Relaxed structures from a DFT study of an N vacancy near the interface of SiO2 on GaN(1-100)

They can include metastable forms and reference structures, such as a clean host or a free molecule. Learned potentials proposed many of the starting structures, and made any amorphous part.

A reaction's end (Ga80H6N79O70Si35, charge +1), relaxed in r2SCAN:
270
Lattice="12.7344 0 0 0 10.3688 0 -0.7418 0.9081 25.2844" pbc="T T T"
N 10.883 4.691 0.404
Ga 10.896 2.72 0.578
N 4.555 4.832 0.629
Ga 10.924 7.926 0.633
Ga 1.381 8.037 0.6
N 10.846 9.878 0.64
N 1.456 10.026 0.599
Ga 1.395 2.788 0.677
N 7.693 4.598 0.684
N 1.385 4.741 0.664
Ga 7.711 8.009 0.654
Ga 4.582 2.876 0.796
Ga 4.532 8.055 0.807
N 4.611 10.007 0.828
Ga 7.718 2.689 0.927
N 7.688 9.976 0.895
Ga 12.512 0.23 1.479
Ga 9.317 5.347 1.511
Ga 12.467 5.414 1.451
N 12.502 2.179 1.569
Ga 6.156 5.417 1.639
Ga 2.954 5.474 1.59
N 9.314 7.296 1.579
N 12.54 7.365 1.59
Ga 9.338 0.201 1.705
Ga 2.977 0.278 1.687
N 9.394 2.142 1.709
N 2.97 2.229 1.686
N 2.897 7.416 1.693
N 6.146 7.361 1.676
Ga 6.14 0.259 1.829
N 6.102 2.197 1.828
N 12.495 4.778 3.345
Ga 12.499 2.812 3.402
N 2.951 4.816 3.442
N 9.319 4.751 3.389
Ga 9.3 7.957 3.398
Ga 12.518 8.001 3.415
N 12.53 9.959 3.371
Ga 9.356 2.799 3.5
Ga 2.96 2.858 3.498
N 6.133 4.794 3.486
Ga 2.929 8.027 3.51
Ga 6.143 7.993 3.506
N 9.341 9.911 3.515
N 2.958 9.98 3.506
Ga 6.139 2.846 3.597
N 6.14 9.941 3.608
Ga 1.333 5.429 4.338
Ga 10.91 5.385 4.3
N 10.906 7.339 4.304
Ga 7.763 0.218 4.443
Ga 10.961 0.191 4.36
Ga 1.346 0.261 4.356
N 10.95 2.139 4.392
N 1.347 2.212 4.38
N 7.765 2.174 4.442
Ga 4.537 5.442 4.397
Ga 7.751 5.406 4.374
N 4.528 7.389 4.43
N 7.746 7.353 4.408
Ga 4.537 0.25 4.455
N 4.527 2.203 4.458
N 1.321 7.39 4.483
N 10.859 4.7 6.144
Ga 10.81 7.965 6.103
Ga 1.361 2.826 6.216
Ga 10.906 2.764 6.211
N 1.344 4.809 6.199
N 4.549 4.799 6.238
N 7.741 4.771 6.221
Ga 7.736 8.003 6.241
N 10.978 9.895 6.23
N 1.387 10.015 6.219
Ga 4.556 2.849 6.269
Ga 7.759 2.817 6.262
Ga 4.589 8.026 6.265
Ga 1.531 8.105 6.267
N 4.553 9.976 6.279
N 7.765 9.951 6.272
H 12.007 6.909 6.708
Ga 12.431 5.272 7.073
Ga 2.954 5.437 7.147
Ga 9.327 5.395 7.141
Ga 2.976 0.275 7.184
N 2.95 2.221 7.154
N 6.159 2.198 7.167
N 9.345 2.161 7.186
N 12.507 2.19 7.154
Ga 6.159 5.423 7.152
N 3.02 7.387 7.229
N 6.162 7.374 7.178
N 9.338 7.353 7.152
Ga -0.197 10.598 7.181
Ga 6.161 10.613 7.167
Ga 9.364 10.58 7.165
H 0.543 7.871 7.713
N -0.209 4.846 8.95
Ga -0.217 2.847 8.983
Ga 6.177 2.849 8.997
Ga 9.347 2.841 9.021
Ga 2.977 2.866 8.979
N 2.967 4.821 8.978
N 6.183 4.802 8.993
N 9.368 4.795 8.988
Ga 6.176 8.025 9.016
Ga 9.403 8.028 8.983
N -0.188 10.041 9.04
N 2.969 9.992 9.005
N 6.162 9.974 8.989
N 9.374 9.977 8.999
Ga 3.004 8.047 9.093
Ga -0.053 8.138 9.257
N 1.381 2.223 9.866
N 4.575 2.201 9.87
N 10.941 2.236 9.946
Ga 7.783 5.416 9.939
Ga 10.944 5.435 9.943
Ga 1.39 5.482 9.918
Ga 4.579 5.458 9.886
N 7.805 7.37 9.863
N 11.022 7.397 9.919
Ga 4.574 10.61 9.924
Ga 7.752 10.634 9.885
Ga 10.945 10.649 9.938
N 7.753 2.221 9.954
N 4.592 7.406 9.996
Ga 1.418 10.638 9.977
N 1.487 7.42 10.178
Ga 1.387 2.896 11.656
Ga 4.565 2.863 11.673
N 4.574 4.82 11.684
N 1.367 4.851 11.719
Ga 7.796 8.049 11.653
N 4.548 9.975 11.74
N 7.741 9.994 11.682
N 10.964 9.971 11.738
Ga 7.724 2.848 11.822
Ga 10.952 2.877 11.792
N 7.801 4.79 11.794
N 10.924 4.826 11.793
Ga 10.983 8.023 11.79
N 1.405 9.96 11.787
Ga 4.601 8.042 11.868
Ga 1.466 8.041 12.103
N 2.962 2.247 12.527
N -0.154 2.168 12.616
N 6.275 7.347 12.618
N 9.347 7.434 12.649
Ga 9.339 10.602 12.613
N 6.101 2.155 12.721
N 9.351 2.167 12.65
Ga 2.997 5.432 12.661
Ga 6.164 5.393 12.661
Ga -0.189 10.569 12.719
Ga 2.985 10.641 12.747
Ga 6.153 10.561 12.682
Ga -0.2 5.391 12.763
Ga 9.354 5.452 12.816
N -0.22 7.342 12.923
N 3.128 7.384 13.137
H 9.377 2.446 13.634
Si 2.903 2.885 14.174
O 6.006 4.423 14.186
O 2.88 4.472 14.16
O 6.115 9.547 14.198
O 9.184 9.786 14.202
H 2.92 10.296 14.22
Si 0.04 2.776 14.256
Si 5.771 2.851 14.333
O -0.193 4.357 14.259
Si 6.396 7.975 14.271
Si 9.241 8.19 14.267
O -0.207 9.627 14.286
Si 12.169 8.087 14.539
O 9.463 5.022 14.581
O 1.515 2.315 14.785
O 4.284 2.378 14.826
Si 3.661 7.483 14.925
O 7.855 7.602 14.894
O 11.655 1.924 15.047
O 5.239 7.08 14.96
O 10.624 7.756 14.952
O 6.692 2.146 15.416
O 3.711 8.924 15.703
O 0.188 7.384 15.77
O 2.878 6.447 15.876
Si 9.36 4.704 16.16
O 7.901 4.129 16.519
Si 11.369 2.284 16.597
O 10.381 3.529 16.592
Si 7.282 2.684 16.82
O 8.263 1.461 17.121
O 9.627 5.88 17.231
O 0.038 2.718 17.256
Si 3.908 9.18 17.313
O 10.787 1.02 17.411
Si 0.11 7.595 17.394
Si 2.801 6.424 17.512
O 0.406 9.176 17.576
O 2.802 10.309 17.668
O 1.256 6.596 17.957
O 3.64 7.725 17.992
O 5.3 9.646 18.019
O 6.296 2.912 18.06
Si 9.365 1.061 18.19
O 3.437 5.105 18.188
O 11.486 7.297 18.193
Si 1.438 10.003 18.491
Si 10.123 6.537 18.618
Si 0.427 2.517 18.811
O 9.032 10.01 18.8
O 0.812 0.98 19.078
O 1.632 3.489 19.12
O 8.935 7.5 19.134
O 9.401 2.225 19.318
Si 3.108 4.009 19.348
O 4.138 2.776 19.354
Si 5.725 2.544 19.516
Si 5.634 9.842 19.623
O 11.932 2.942 19.747
O 1.822 9.016 19.686
Si 8.554 8.888 19.841
O 6.04 1.014 19.882
O 10.434 5.589 19.92
O 6.943 8.972 20.06
Si 10.584 2.385 20.418
O 4.312 9.529 20.532
O 6.358 3.441 20.716
O 3.162 4.627 20.832
Si 2.907 8.755 20.832
O 3.264 7.198 20.879
O 10.892 0.902 20.954
O 8.155 5.336 21.142
O 5.473 5.856 21.228
O 9.426 9.08 21.213
Si 9.754 5.07 21.306
O 10.07 3.487 21.477
Si 6.676 4.802 21.521
Si 3.87 5.879 21.52
O 12.06 8.969 21.771
Si 10.716 9.897 21.783
O 2.067 9.122 22.157
O 10.334 5.754 22.695
Si 0.582 9.27 22.787
O 6.688 4.677 23.149
O 3.464 5.8 23.101
O 0.31 10.858 23.112
O 10.528 10.404 23.305
O 2.623 0.881 23.843
O 8.208 11.033 23.82
O 5.419 11.066 23.884
O 8.257 6.608 23.95
Si 9.866 6.457 24.083
O 5.611 6.819 24.134
Si 6.882 5.849 24.234
O 0.539 8.413 24.158
Si 9.745 1.023 24.271
Si 1.089 1.28 24.251
O 10.096 2.586 24.355
O 0.78 2.843 24.363
Si 4.018 6.622 24.362
O 10.445 7.91 24.362
H 6.996 8.74 24.43
Si 6.855 1.164 24.531
Si 4.024 1.297 24.494
O 4.069 2.892 24.542
O 3.447 8.098 24.532
O 6.948 2.738 24.648
H 0.679 5.987 24.981

A reaction's end (Ga80H6N79O70Si35, charge +1), relaxed in HSE06:
270
Lattice="12.7344 0 0 0 10.3688 0 -0.7418 0.9081 25.2844" pbc="T T T"
N 10.897 4.699 0.414
Ga 10.907 2.726 0.583
N 4.579 4.836 0.629
Ga 10.934 7.933 0.639
Ga 1.4 8.045 0.59
N 10.856 9.887 0.642
N 1.469 10.035 0.597
Ga 1.41 2.793 0.674
N 7.718 4.608 0.697
N 1.402 4.746 0.663
Ga 7.745 8.016 0.693
Ga 4.601 2.879 0.793
Ga 4.561 8.056 0.794
N 4.628 10.01 0.825
Ga 7.735 2.695 0.931
N 7.702 9.985 0.903
Ga 12.484 5.423 1.447
Ga 12.523 0.237 1.476
Ga 9.341 5.362 1.531
N 12.516 2.187 1.565
Ga 6.176 5.425 1.642
Ga 2.974 5.481 1.579
N 9.351 7.31 1.628
N 12.555 7.373 1.572
Ga 9.352 0.209 1.712
Ga 2.994 0.282 1.676
N 2.987 2.233 1.676
N 9.408 2.154 1.719
N 2.926 7.422 1.663
N 6.166 7.369 1.686
Ga 6.153 0.267 1.829
N 6.118 2.206 1.83
N 12.507 4.785 3.338
Ga 12.51 2.823 3.396
N 2.975 4.816 3.43
N 9.351 4.774 3.413
Ga 12.529 8.005 3.393
N 12.533 9.969 3.364
Ga 9.371 2.82 3.506
Ga 2.978 2.86 3.485
N 6.158 4.804 3.492
Ga 2.959 8.03 3.48
Ga 6.169 8.002 3.516
Ga 9.359 7.97 3.464
N 9.356 9.927 3.521
N 2.973 9.985 3.493
Ga 6.155 2.854 3.598
N 6.155 9.952 3.608
Ga 1.356 0.26 4.334
Ga 1.351 5.429 4.309
Ga 10.948 5.426 4.316
Ga 7.777 0.228 4.446
Ga 10.968 0.209 4.365
Ga 4.547 0.255 4.448
N 1.361 2.209 4.36
N 7.78 2.189 4.448
N 10.965 2.169 4.395
Ga 4.554 5.448 4.388
Ga 7.773 5.422 4.382
N 1.359 7.381 4.384
N 4.546 7.393 4.418
N 7.773 7.366 4.42
N 10.972 7.369 4.385
N 4.54 2.21 4.456
Ga 1.391 2.793 6.192
Ga 10.908 2.774 6.213
N 1.37 4.773 6.168
N 4.557 4.808 6.235
N 7.766 4.793 6.233
N 10.907 4.756 6.176
Ga 4.552 8.031 6.249
Ga 7.79 8.01 6.249
Ga 11.096 7.994 6.249
Ga 1.334 8.09 6.169
N 1.372 10.024 6.202
N 10.964 9.972 6.225
Ga 4.561 2.85 6.266
Ga 7.765 2.835 6.266
N 4.552 9.978 6.27
N 7.767 9.959 6.274
Ga 12.496 5.071 7.131
Ga 2.958 5.448 7.122
Ga 6.167 5.436 7.147
N 9.431 7.381 7.148
Ga -0.208 10.619 7.15
N 2.96 2.203 7.151
N 6.164 2.202 7.163
N 9.349 2.182 7.189
N 12.519 2.221 7.162
Ga 9.352 5.433 7.155
N 2.914 7.422 7.166
N 6.157 7.387 7.16
Ga 2.965 10.618 7.163
Ga 6.159 10.611 7.156
Ga 9.366 10.59 7.155
H 0.631 6.8 7.779
H 1.21 6.404 8.095
Ga -0.235 2.789 9.022
Ga 6.163 2.847 8.991
Ga 9.332 2.837 9.022
Ga 2.963 2.851 8.97
N -0.245 4.756 9.017
N 2.941 4.814 8.966
N 6.165 4.801 8.988
N 9.35 4.79 8.996
Ga 6.146 8.021 8.998
Ga 9.374 8.02 8.976
N -0.2 10.012 9.011
N 2.954 9.981 8.992
N 6.145 9.971 8.98
N 9.354 9.971 8.992
Ga 2.957 8.041 9.051
Ga -0.178 8.145 9.32
N 1.377 2.191 9.878
N 4.562 2.195 9.866
Ga 1.363 5.444 9.941
Ga 4.555 5.448 9.874
Ga 7.76 5.41 9.938
N 7.772 7.364 9.853
Ga 4.557 10.602 9.909
Ga 7.733 10.628 9.875
Ga 10.913 10.627 9.934
N 7.736 2.215 9.951
N 10.915 2.201 9.962
Ga 10.912 5.4 9.969
N 4.544 7.399 9.968
N 10.956 7.367 9.968
Ga 1.412 10.611 9.967
N 1.408 7.415 10.136
Ga 7.768 8.039 11.643
Ga 1.375 2.876 11.665
Ga 4.552 2.852 11.671
N 1.353 4.836 11.737
N 4.553 4.81 11.674
N 4.528 9.964 11.724
N 7.72 9.983 11.67
N 10.946 9.951 11.736
Ga 7.707 2.836 11.817
Ga 10.933 2.855 11.806
N 7.782 4.779 11.794
N 10.9 4.803 11.816
Ga 4.573 8.031 11.844
Ga 10.943 8.005 11.827
N 1.382 9.942 11.778
Ga 1.431 8.029 12.096
N 2.952 2.233 12.527
N 9.329 2.149 12.65
N -0.169 2.152 12.623
N 6.245 7.335 12.6
Ga 9.314 10.585 12.604
N 6.087 2.142 12.721
Ga 2.987 5.414 12.668
Ga 6.141 5.38 12.651
N 9.306 7.421 12.658
Ga 6.131 10.549 12.667
Ga -0.208 10.555 12.713
Ga 2.969 10.626 12.732
Ga -0.221 5.373 12.776
Ga 9.327 5.439 12.828
N -0.246 7.326 12.93
N 3.1 7.374 13.112
H 9.348 2.417 13.634
Si 2.896 2.864 14.174
O 2.881 4.448 14.161
O 5.981 4.406 14.171
O 6.088 9.532 14.178
O 9.149 9.774 14.192
H 2.894 10.273 14.21
Si 0.037 2.761 14.262
Si 5.757 2.838 14.332
O -0.188 4.339 14.264
Si 6.364 7.964 14.252
Si 9.203 8.183 14.269
O -0.228 9.612 14.275
Si 12.14 8.081 14.541
O 9.457 5.041 14.596
O 1.509 2.296 14.782
O 4.274 2.352 14.82
O 5.207 7.067 14.93
Si 3.636 7.484 14.904
O 7.816 7.598 14.889
O 10.593 7.761 14.943
O 11.649 1.922 15.057
O 6.674 2.157 15.433
O 3.704 8.917 15.688
O 2.844 6.452 15.848
O 0.151 7.385 15.776
Si 9.353 4.714 16.171
O 7.892 4.14 16.51
Si 11.359 2.293 16.602
O 10.375 3.539 16.588
Si 7.265 2.707 16.83
O 8.243 1.487 17.146
O 0.025 2.719 17.265
O 9.611 5.876 17.255
Si 3.9 9.165 17.299
O 10.766 1.03 17.402
Si 0.094 7.588 17.399
Si 2.784 6.415 17.483
O 0.399 9.163 17.591
O 2.792 10.292 17.647
O 1.245 6.587 17.94
O 3.631 7.707 17.963
O 5.285 9.629 18.014
O 6.289 2.96 18.07
Si 9.356 1.077 18.198
O 3.418 5.095 18.152
O 11.477 7.289 18.201
Si 1.442 9.991 18.489
Si 10.113 6.542 18.634
Si 0.433 2.507 18.812
O 9.025 10.023 18.798
O 0.818 0.97 19.066
O 1.645 3.469 19.111
O 8.936 7.516 19.144
O 9.419 2.234 19.327
Si 3.103 4.03 19.341
O 4.152 2.817 19.39
Si 5.734 2.566 19.525
Si 5.632 9.856 19.61
O 1.847 9.01 19.68
O 6.043 1.027 19.843
O 11.951 2.938 19.759
Si 8.552 8.906 19.843
O 10.431 5.603 19.936
O 6.941 8.991 20.054
Si 10.6 2.392 20.426
O 4.316 9.572 20.53
O 6.388 3.424 20.739
O 3.124 4.69 20.804
Si 2.923 8.784 20.84
O 3.322 7.244 20.921
O 10.899 0.913 20.961
O 8.166 5.327 21.163
O 5.481 5.824 21.226
O 9.426 9.104 21.209
Si 9.764 5.075 21.323
O 10.092 3.495 21.482
Si 6.691 4.79 21.54
Si 3.883 5.891 21.525
O 12.061 8.987 21.774
Si 10.716 9.911 21.788
O 2.065 9.158 22.145
O 10.347 5.754 22.71
Si 0.585 9.289 22.783
O 3.492 5.791 23.105
O 0.316 10.873 23.117
O 6.702 4.682 23.166
O 10.529 10.416 23.307
O 2.634 0.892 23.848
O 8.216 11.038 23.829
O 5.433 11.066 23.891
O 8.275 6.606 23.956
Si 9.88 6.46 24.096
O 5.636 6.823 24.142
O 0.555 8.428 24.147
Si 6.903 5.855 24.248
Si 9.749 1.03 24.279
Si 1.101 1.289 24.253
O 10.095 2.591 24.365
O 0.793 2.849 24.363
Si 4.045 6.62 24.362
O 10.448 7.913 24.371
Si 6.865 1.165 24.541
Si 4.037 1.3 24.496
O 4.085 2.892 24.544
O 3.479 8.095 24.522
H 7.052 8.728 24.465
O 6.956 2.736 24.658
H 0.693 5.988 24.981

A reaction's end (Ga80H6N79O70Si35, charge +1), relaxed in HSE06:
270
Lattice="12.7344 0 0 0 10.3688 0 -0.7418 0.9081 25.2844" pbc="T T T"
N 10.893 4.722 0.415
Ga 10.903 2.75 0.583
N 4.572 4.855 0.632
Ga 10.928 7.957 0.616
Ga 1.395 8.067 0.579
N 10.849 9.911 0.637
N 1.462 10.057 0.591
Ga 1.404 2.816 0.673
N 7.711 4.625 0.698
N 1.396 4.768 0.664
Ga 7.72 8.037 0.656
Ga 4.593 2.9 0.797
Ga 4.556 8.076 0.774
N 4.621 10.03 0.814
Ga 7.727 2.715 0.935
N 7.692 10.005 0.892
Ga 12.48 5.45 1.447
Ga 12.518 0.263 1.47
Ga 9.334 5.382 1.525
N 12.511 2.213 1.567
Ga 6.169 5.445 1.643
Ga 2.968 5.499 1.583
N 9.325 7.331 1.576
N 2.925 7.44 1.643
N 12.546 7.401 1.556
Ga 9.34 0.237 1.698
Ga 2.988 0.305 1.67
N 9.403 2.179 1.72
N 2.98 2.255 1.679
N 6.155 7.389 1.677
Ga 6.144 0.285 1.823
N 6.11 2.224 1.833
N 12.505 4.818 3.341
Ga 12.51 2.858 3.396
N 2.969 4.833 3.436
N 9.349 4.802 3.417
Ga 9.313 7.997 3.392
Ga 12.525 8.037 3.372
N 12.524 10.003 3.362
Ga 2.973 2.878 3.492
Ga 9.363 2.851 3.508
N 6.152 4.824 3.494
Ga 2.964 8.049 3.45
Ga 6.154 8.021 3.51
N 2.966 10.007 3.486
N 9.344 9.956 3.507
Ga 6.148 2.872 3.602
N 6.145 9.97 3.603
Ga 1.353 0.295 4.331
Ga 10.954 0.279 4.336
Ga 1.347 5.445 4.325
Ga 10.949 5.442 4.33
N 1.368 7.397 4.34
N 10.923 7.39 4.29
Ga 4.539 0.269 4.449
Ga 7.766 0.25 4.441
N 1.354 2.244 4.373
N 7.775 2.211 4.448
N 10.962 2.229 4.404
Ga 7.768 5.444 4.384
Ga 4.547 5.462 4.396
N 4.534 7.409 4.42
N 7.762 7.39 4.41
N 4.535 2.224 4.459
Ga 10.852 8.121 6.049
Ga 1.447 8.119 6.097
Ga 1.367 2.829 6.218
Ga 10.942 2.833 6.237
N 1.35 4.819 6.205
N 4.552 4.821 6.242
N 7.775 4.813 6.234
N 10.972 4.832 6.22
Ga 7.756 8.026 6.246
N 1.383 10.032 6.19
N 10.923 10.034 6.191
Ga 4.555 2.862 6.273
Ga 7.765 2.854 6.268
Ga 4.543 8.033 6.26
N 4.543 9.98 6.269
N 7.758 9.976 6.269
H 12.486 7.873 6.381
Ga 2.944 5.444 7.147
N 9.426 7.396 7.134
Ga 12.522 10.593 7.143
Ga 2.961 0.263 7.17
Ga 9.345 0.267 7.159
N 2.952 2.214 7.151
N 6.163 2.209 7.161
N 9.357 2.219 7.183
N 12.52 2.189 7.17
Ga 6.168 5.435 7.155
Ga 9.37 5.434 7.162
N 2.883 7.406 7.187
N 6.147 7.388 7.162
Ga 6.15 10.618 7.16
Ga -0.196 5.251 7.258
H 0.019 6.894 7.952
Ga -0.222 2.759 9.03
Ga 2.962 2.829 8.982
Ga 6.168 2.838 8.996
Ga 9.348 2.826 9.032
N 2.95 4.793 8.975
N 6.174 4.792 8.99
N 9.365 4.782 9
Ga 6.152 8.017 9.007
Ga 9.392 8.015 8.987
N -0.195 9.884 8.968
N 2.961 9.959 8.986
N 6.15 9.966 8.978
N 9.358 9.964 8.978
N -0.216 4.697 9.085
Ga 2.955 8.019 9.072
Ga -0.138 7.967 9.271
N 7.782 7.353 9.846
N 1.383 2.132 9.88
N 4.569 2.179 9.867
N 7.744 2.204 9.949
Ga 4.564 5.431 9.883
Ga 7.773 5.397 9.941
Ga 4.558 10.585 9.913
Ga 7.741 10.616 9.877
Ga 10.943 10.566 9.918
N 10.926 2.152 9.959
Ga 1.388 5.418 9.96
Ga 10.924 5.374 9.997
N 10.944 7.335 9.996
N 4.558 7.382 9.968
Ga 1.394 10.544 9.952
N 1.458 7.365 10.176
Ga 7.779 8.017 11.646
Ga 1.382 2.835 11.665
Ga 4.559 2.83 11.675
N 4.561 4.789 11.68
N 4.535 9.94 11.723
N 10.954 9.922 11.731
N 7.727 9.961 11.667
Ga 7.716 2.817 11.819
Ga 10.944 2.815 11.805
N 1.369 4.795 11.754
N 7.79 4.76 11.795
N 10.905 4.764 11.835
Ga 10.953 7.977 11.829
N 1.386 9.904 11.772
Ga 4.58 8.006 11.851
Ga 1.442 7.991 12.103
N 2.962 2.203 12.53
N -0.16 2.117 12.629
N 9.335 2.122 12.648
N 6.255 7.315 12.604
Ga 9.325 10.56 12.598
N 6.097 2.12 12.72
Ga 2.995 5.384 12.684
Ga 6.149 5.359 12.655
N 9.312 7.398 12.665
Ga -0.199 10.52 12.71
Ga 6.139 10.527 12.665
Ga 2.97 10.596 12.726
Ga -0.21 5.336 12.784
Ga 9.335 5.416 12.835
N -0.238 7.291 12.936
N 3.114 7.347 13.125
H 9.357 2.388 13.633
Si 2.907 2.831 14.179
O 2.901 4.415 14.177
O 5.985 4.384 14.173
O 6.097 9.513 14.177
O 9.16 9.752 14.189
H 2.889 10.238 14.202
Si 0.046 2.726 14.267
Si 5.766 2.814 14.332
O -0.178 4.305 14.274
Si 6.375 7.945 14.256
Si 9.212 8.161 14.272
O -0.221 9.582 14.274
Si 12.148 8.05 14.542
O 9.444 5.026 14.605
O 1.52 2.263 14.787
O 4.288 2.315 14.82
O 5.221 7.048 14.938
Si 3.649 7.463 14.91
O 7.825 7.584 14.898
O 10.6 7.737 14.949
O 11.657 1.893 15.065
O 6.691 2.145 15.433
O 3.716 8.899 15.692
O 0.159 7.359 15.779
O 2.857 6.435 15.858
Si 9.348 4.7 16.178
O 7.888 4.135 16.535
Si 11.358 2.28 16.604
O 10.367 3.518 16.581
Si 7.263 2.696 16.837
O 8.239 1.476 17.158
O 0.019 2.719 17.269
O 9.621 5.863 17.261
Si 3.908 9.155 17.301
O 10.768 1.02 17.412
Si 0.103 7.575 17.4
Si 2.793 6.405 17.492
O 0.407 9.152 17.582
O 2.799 10.283 17.645
O 1.254 6.578 17.949
O 3.639 7.699 17.971
O 5.292 9.624 18.017
O 6.273 2.94 18.068
Si 9.358 1.076 18.206
O 3.428 5.088 18.166
O 11.486 7.283 18.204
Si 1.446 9.983 18.482
Si 10.12 6.539 18.635
Si 0.434 2.501 18.813
O 9.028 10.027 18.818
O 0.818 0.962 19.057
O 1.648 3.46 19.111
O 8.944 7.516 19.143
O 9.422 2.244 19.324
O 4.15 2.809 19.412
Si 3.102 4.022 19.352
Si 5.733 2.558 19.532
Si 5.636 9.849 19.613
O 1.847 9.005 19.677
O 11.959 2.932 19.77
O 6.046 1.02 19.855
O 10.435 5.604 19.941
Si 8.554 8.901 19.85
O 6.942 8.981 20.059
Si 10.598 2.397 20.427
O 4.318 9.565 20.53
O 6.393 3.424 20.738
O 3.112 4.686 20.814
Si 2.922 8.785 20.839
O 3.31 7.243 20.934
O 10.884 0.914 20.961
O 8.163 5.333 21.156
O 5.471 5.82 21.226
O 9.422 9.096 21.222
Si 9.761 5.078 21.322
O 10.089 3.499 21.484
Si 6.689 4.793 21.536
Si 3.874 5.888 21.529
O 12.058 8.999 21.774
Si 10.709 9.915 21.792
O 2.064 9.18 22.14
O 10.336 5.758 22.712
Si 0.584 9.308 22.776
O 3.486 5.789 23.112
O 0.311 10.892 23.112
O 6.708 4.694 23.164
O 10.523 10.431 23.31
O 2.627 0.92 23.841
O 8.211 11.066 23.822
O 5.426 11.099 23.879
O 8.268 6.63 23.962
Si 9.874 6.476 24.092
O 5.629 6.828 24.139
O 0.556 8.446 24.139
Si 1.094 1.312 24.247
Si 6.9 5.867 24.245
Si 9.744 1.054 24.273
O 10.093 2.615 24.364
O 0.783 2.872 24.362
Si 4.039 6.629 24.359
O 10.45 7.928 24.355
H 6.99 8.77 24.424
Si 6.858 1.192 24.532
Si 4.03 1.327 24.489
O 4.078 2.918 24.545
O 3.48 8.108 24.505
O 6.952 2.761 24.661
H 0.69 6.012 24.983
